| compound | symmetry | case | functional | magnetic moment per atom [μB/atom] |
|---|---|---|---|---|
| Co5Ni | Cmmm | - | r2SCAN | 1.68 |
| thallium cobalt trichloride (TlCoCl₃) | P6₃/mmc | spins up-down-up-down | PBEsol | 0.00 |
| CePd₂Al₃In₅ | Cm | - | HISS | 0.09 |
| Mn₃PtPdNi₇ | Pmmm | at 1.5 GPa | WC | 1.19 |